Computed values

Compound & Theory & Energy relative to the starting structure [eV] \\
\hline
Si: silicon with 2 B added and 1 Si removed, structure 86a563 & PBEsol & -0.47 \\